Calculated properties

1. Ag segregant at the Σ3 (112)[1-10] STGB in bcc Mo, on a Mo site at a distance of 1.4 Å from the grain boundary plane, 1 solute atom per 0.73 nm² of boundary: DFT (r2SCAN) (remark: this method missed its lab check) segregation energy from a substitutional site in bulk Mo (negative if bound) -0.39 eV